DFT results

an estimate of the branch point (r2SCAN) predicts that In2TeS4 (I4/m) has a branch-point energy relative to the valence band maximum of 0.68 eV.